According to G₀W₀@r2SCAN, Cu2Si in P6_3/mmc, no. 194 has a τe at 2 eV (G₀W₀) of 10.0 fs, a G0W0 electron inelastic scattering length at 2 eV of 10.0 nm, a G0W0 electron inelastic scattering length at 5 eV of 3.0 nm, a G0W0 hole lifetime at 2 eV of 15.8 fs and a G0W0 hole inelastic mean free path at 2 eV of 10.5 nm. At the DFT (r2SCAN) level, BaCaMgWN4 in P-1 shows a density of 5.83 g cm⁻³ and an atomization energy per atom of 5.23 eV atom⁻¹.